Ba3Al2Ge4 [C2/m], (010) surface, 6.5 Å film by PBEsol => work function 3.23 eV
theta-Al2Cu, (101)-oriented surface, 9.4 Å thin film by r²SCAN => work function 4.63 eV
ZrNi2Sn [P6_3/mmc], (10-10)-oriented surface, 3.7 Å thin film by HSE06 (remark: doubtful) => work function 3.53 eV
Ni8InSn2 [Immm], (001)-oriented surface, 16.4 Å thin film by PBEsol => work function 4.71 eV